{"compound": "SnMgAg2S4", "space_group": "I-42m, no. 121", "method": "r2SCAN", "volumetric mass density [g/cm³]": 4.244, "average nearest-neighbor distance [angstrom]": 2.457, "a-axis length [angstrom]": 5.651, "lattice parameter c [angstrom]": 11.94, "mean bond length between the Mg site and its 4 nearest neighbours [angstrom]": 2.466}
{"compound": "SnMg2S4", "space_group": "Fd-3m, no. 227", "method": "PBEsol", "mean atomic volume [A^3/atom]": 21.0}